r2SCAN predicts that Bi substituting for Ge at the NiGe(101)/Ge(111) interface (1.79×10¹⁴ atoms/cm²) (remark: an idealized interface; this method failed its lab check) has an E(Ge site, interior of Ge) − E(main interface site) of 1.32 eV, a substitutional dopant energy in the sixth germanium atomic layer from the interface, referenced to the primary interface site of 1.20 eV, an energy at the substitutional site in the third Ge atomic layer relative to the main interface site of 0.93 eV, a relative energy E_rel on a lattice site in the 1st atomic plane of Ge (main interface site taken as zero) of 0.56 eV, a relative energy E_rel at the germanium site in the 1st atomic plane of NiGe (main interface site taken as zero) of 0.00 eV and an energy change on moving the impurity from the main interface site to the Ge site in the bulk of NiGe of 1.00 eV.

r2SCAN gives the a-Mg₂Sc₂O₅/GaN heterojunction (remark: a learned potential made the glass) an insulator density of 3.302 g/cm³ and an electronic dielectric constant of the gate insulator of 3.541.

r2SCAN predicts that substitutional Se on Ge or Si sites at the Ge/Si(111) interface (1.95×10¹⁴ atoms/cm²) has an E(Si site, interior of Si) − E(main interface site) of -0.02 eV, a substitutional dopant energy in the sixth silicon atomic layer from the interface, referenced to the primary interface site of -0.02 eV, an energy at the substitutional site in the third Si atomic layer relative to the main interface site of 0.00 eV, an E(Si site, 2nd atomic layer of Si) − E(main interface site) of 0.03 eV, a relative energy E_rel on a lattice site in the 1st atomic plane of Si (main interface site taken as zero) of 0.07 eV and a relative energy E_rel on a lattice site in the 1st atomic plane of Ge (main interface site taken as zero) of 0.09 eV.

r2SCAN with HSE06 band edges predicts that VPt on 4H-SiC(000-1) (remark: this method failed its lab check) has an n-type barrier height of 1.14 eV and a p-type barrier height of 2.00 eV.

r2SCAN+rVV10 with HSE06 band edges gives a tetragonal FePt(001) contact on cubic CrN(100) (remark: this method failed a lab check: a barrier's change between two metals on one substrate) an n-type barrier height of 0.38 eV and a p-type barrier height of 1.24 eV.

r2SCAN+rVV10 gives hexagonal WN(0001)/hexagonal CdS(0001)A a d_min (film–substrate) of 2.20 Å and a potential step due to the interface dipole of 1.21 eV.

r2SCAN gives Ir₃In on top of a-HfO₂ (remark: a learned potential made the glass) a vacuum work function of the electrode cleaved from the insulator of 4.477 eV and a work of adhesion Wad for rigid separation of 1.238 J/m².

r2SCAN+rVV10 predicts that Rh(001)/ZnO(11−20) (remark: this method failed a lab check: a work of adhesion's change between two substrates) has an interfacial cleavage energy of 1.89 J/m², an adhesion energy Wad (capped at twice the metal's surface energy) of 1.89 J/m² and an angle of contact of 113 deg.

r2SCAN+rVV10 with HSE06 band edges gives Pnma Sb2S3(100) on P-4m2 CdZnTe2(100) [zincblende (110)] a valence band offset (Sb₂S₃ relative to CdZnTe₂) of -0.68 eV and a conduction band offset (Sb₂S₃ relative to CdZnTe₂) of -0.43 eV.

r2SCAN gives Sn on ZnS(001) an interface energy of 0.58 J/m².

r2SCAN+rVV10 with HSE06 band edges predicts that K(110)/CaF₂(111) has an n-type barrier height of 1.67 eV.

r2SCAN+rVV10 predicts that rutile RuO₂(100)/pyrochlore La₂Zr₂O₇(110) (remark: this method failed a lab check: work of separation) has a work of separation (WoS) of 0.95 J/m².